isolated slab with 5 metal-atom layers built from bulk ferroelectric Pca21 HfO<sub>2</sub> in the (111) orientation, polar axis ∥ c, biaxial strain ε = +1.5%, 1 × (OH⁻ on the +P face, H⁺ on the −P face) added per 46 Å² surface cell by r²SCAN+rVV10 (remark: not checked against measurements) => γ<sub>surf</sub> (mean of both faces, relative to the equally strained crystal and free H2O at 0 K) 1.37 J/m^2, energy relative to the bulk monoclinic (P21/c) phase without strain and free H2O at 0 K 458.2 meV per cation, E<sub>rel</sub> of the parent bulk at equal strain (ref. unstrained bulk m-phase, P21/c) 63.2 meV per cation, E<sub>ads</sub> per charge pair put on the faces of the bare film by taking up H<sub>2</sub>O (negative if favourable) -2.443 eV
isolated slab with 8 metal-atom layers built from bulk ferroelectric Pca21 ZrO<sub>2</sub> in the (110) orientation, polar axis along c, 1 O replaced by NH on each surface per 37 Å² cell by r²SCAN+rVV10 (remark: not checked against measurements) => γ<sub>surf</sub> (mean of both faces, relative to the crystal and free NH3 and H2O at 0 K) 2.39 J/m^2, relative energy ΔE with the bulk m-phase (P21/c) and isolated NH<sub>3</sub> and H<sub>2</sub>O at 0 K as reference states 727.2 meV per cation, energy of the parent bulk crystal relative to the bulk monoclinic (P21/c) phase 34.8 meV per cation, ΔE<sub>rxn</sub> of the bare slab with NH<sub>3</sub>, evolving H<sub>2</sub>O, per O exchanged for NH (negative if exothermic) 1.167 eV
a free-standing (111) film of 2 cation layers cut from polar orthorhombic (Pca21) Hf0.5Zr0.5O2, polar axis c, Hf and Zr in alternate planes, 1×2 cell, with 1 × (O²⁻ added on the positive face and O²⁻ taken off on the negative face) per 91 Å² cell by HSE06 on r²SCAN+rVV10 geometries (remark: not checked against measurements; it may have no barrier to the lower form; only metastable) => γ<sub>surf</sub> (mean of both faces) 1.41 J/m^2, E − E(bulk monoclinic P21/c) 1066.3 meV per cation, reaction energy per pair of charges placed on the surfaces, relative to the clean slab (negative if favourable) 2.561 eV, electron potential energy in vacuum outside the positive polar surface minus that outside the negative one 0.45 eV, ionisation energy change ΔIE from the bare film (bulk band-edge reference, two-face average) -0.08 eV